Calculations on Ge4TeSe3 [R-3m] with HSE06 yield a theoretical minimum direct band gap of 0.25 eV.
With HSE06, we obtain for MgHfF6 [Fm-3m] a theoretical minimum direct band gap of 9.76 eV.